First-principles data

We ran GGA-PBEsol on Eu3Sn2Se2Te3 in C2/m and found that its average distance from the Eu site to its 6 nearest neighbors is 3.108 Å.